Calculated properties

NiGe2 (Pnnm)
functional: r²SCAN+rVV10
volume per atom: 15.2 A^3/atom

BiPd2Rh2La2SbAs2 (P4mm), 1/1 SL
functional: vdW-DF-C09
remark: doubtful: it includes the strain energy of another functional's geometry
heat of formation: -0.85 eV/atom

wolframite-type MoMnO4 (P2/c)
functional: r²SCAN
remark: not the ground state
heat of formation: -2.21 eV/atom
measured: MoMnO4 (C2/m): formation enthalpy -1192 kJ/mol, or -2.059 eV/atom (298 K)

LuOBr, freestanding sheet, bilayer, 180° twist, Br on top of O
functional: rVV10
E_vac − E_CBM: 3.51 eV

CoRuNb (P63/mmc)
functional: MACE-MPA-0 (machine-learned potential)
elastic stiffness constant C44: 95.53 GPa
Γ-point frequency of the computational cell's topmost phonon branch: 224.9 cm^-1
Poisson's ratio (Hill): 0.312
v_L (polycrystal): 6.455 km s⁻¹
transverse elastic wave velocity in the polycrystal: 3.372 km s⁻¹
Debye characteristic temperature from elastic data: 465.1 K

TiZrBa2O6 (P4mm), 2/2 SL
functional: rigid-ion Morse (force field)
volume per atom: 13.9 A^3/atom

BiSbO4 (I41/a)
functional: GGA-PBEsol
harmonic mean of the directional hole effective masses: 1.543 m_e

FeRhZr4 (I422)
functional: PBEsol+DMFT
long-time d-shell moment in the paramagnet (maximum over sites): 0.296 μ_B
max. d-shell μ_inst: 1.796 μ_B
mass enhancement factor: 1.111

FeCoYSiGe (P-4m2), 1/1 SL
functional: GGA-PBEsol
electronic DOS in a window of about ±0.4 eV centered on the Fermi energy: 0.674 states/eV per atom

MoAs (I41md)
functional: HSE
electronic DOS in a window of about ±0.4 eV centered on the Fermi energy: 0.486 states/eV per atom
G_Hill: 105.0 GPa
VRH-averaged elastic modulus E: 270.6 GPa
elastic stiffness constant C11: 353.5 GPa
elastic stiffness constant C12: 175.3 GPa
elastic stiffness constant C13: 147.3 GPa

ordered Mo1.5W1.5Ge (R32), 1/1 SL
functional: GGA-PBEsol
heat of formation: -0.05 eV/atom

HfCrN2 (I41/amd)
functional: LDA
magnetization M: 0.60 μ_B/atom